Sc2AsS [I41/amd, No. 141], spin-orbit: if heavy by phonons alone in r²SCAN, at 300 K => phonon contribution to the electrical resistivity at 300 K at the r2SCAN level, with any spin-orbit coupling (SOC) correction included 18.94 uOhm cm, electron λ_mfp (300 K, r2SCAN, any SOC correction applied) 7.8 nm
intermetallic Ca3MgAg3 [Cmcm, No. 63], spin-orbit: if heavy by phonons alone in r²SCAN, at 300 K => phonon contribution to the electrical resistivity at 300 K at the r2SCAN level, with any spin-orbit coupling (SOC) correction included 15.78 uOhm cm, electron λ_mfp (300 K, r2SCAN, any SOC correction applied) 10.6 nm
ordered Hf0.5Ti0.5N [P63/mmc, No. 194], spin-orbit: if heavy by the Boltzmann equation for a metal (on r²SCAN's electron-phonon coupling, with PBEsol's spin-orbit correction) => phonon contribution to the electrical resistivity at 300 K at the r2SCAN level, with any spin-orbit coupling (SOC) correction included 46.16 uOhm cm, electrical resistivity due to phonon scattering at 300 K in the direction of highest conductivity (r²SCAN plus any spin-orbit coupling correction) 26.57 uOhm cm, maximum-to-minimum directional resistivity ratio from r2SCAN with any spin-orbit coupling correction 2.75, electron λ_mfp (300 K, r2SCAN, any SOC correction applied) 4.6 nm, electron Drude lifetime τD at T = 300 K from r2SCAN, with spin–orbit correction if any 9.5 fs, 300 K resistivity of 8-nm-wide square nanowires from r2SCAN, corrected for spin-orbit interaction where applicable 34.4 uOhm cm
intermetallic ScHfAu4 [P4/mmm, No. 123], spin-orbit: if heavy by the Boltzmann equation for a metal (on r²SCAN's electron-phonon coupling, with PBEsol's spin-orbit correction) => phonon contribution to the electrical resistivity at 300 K at the r2SCAN level, with any spin-orbit coupling (SOC) correction included 19.20 uOhm cm, electrical resistivity due to phonon scattering at 300 K along the least resistive direction 13.32 uOhm cm, maximum-to-minimum directional resistivity ratio 12.33, electron λ_mfp (300 K, r2SCAN, any SOC correction applied) 13.2 nm, electron Drude lifetime τD at T = 300 K from r2SCAN, with spin–orbit correction if any 19.8 fs, 300 K resistivity of 8-nm-wide square nanowires from r2SCAN, corrected for spin-orbit interaction where applicable 24.8 uOhm cm
CrAlB [Cmcm], spin-orbit: if heavy by phonons alone in r²SCAN, at 300 K => phonon contribution to the electrical resistivity at 300 K at the r2SCAN level, with any spin-orbit coupling (SOC) correction included 29.50 uOhm cm, electron λ_mfp (300 K, r2SCAN, any SOC correction applied) 12.6 nm
calcium scandium nitride (Ca2ScN2) [P-3m1, No. 164], spin-orbit: if heavy by phonons alone in r²SCAN, at 300 K => phonon contribution to the electrical resistivity at 300 K at the r2SCAN level, with any spin-orbit coupling (SOC) correction included 6.16 uOhm cm, electron λ_mfp (300 K, r2SCAN, any SOC correction applied) 71.6 nm
hafnium beryllium silicide (HfBeSi) [P63/mmc, No. 194], spin-orbit: if heavy by the Boltzmann equation for a metal (on r²SCAN's electron-phonon coupling, with PBEsol's spin-orbit correction) => phonon contribution to the electrical resistivity at 300 K at the r2SCAN level, with any spin-orbit coupling (SOC) correction included 20.41 uOhm cm, electrical resistivity due to phonon scattering at 300 K in the direction of highest conductivity (r²SCAN plus any spin-orbit coupling correction) 17.50 uOhm cm, maximum-to-minimum directional resistivity ratio from r2SCAN with any spin-orbit coupling correction 1.27, electron λ_mfp (300 K, r2SCAN, any SOC correction applied) 30.3 nm, Drude relaxation time at 300 K 58.9 fs, 300 K resistivity of 8-nm-wide square nanowires from r2SCAN, corrected for spin-orbit interaction where applicable 65.2 uOhm cm
scandium zirconium boride (ScZr2B6) [P6/mmm, No. 191], spin-orbit: if heavy by phonons alone in r²SCAN, at 300 K => phonon contribution to the electrical resistivity at 300 K at the r2SCAN level, with any spin-orbit coupling (SOC) correction included 6.53 uOhm cm, electron λ_mfp (300 K, r2SCAN, any SOC correction applied) 23.9 nm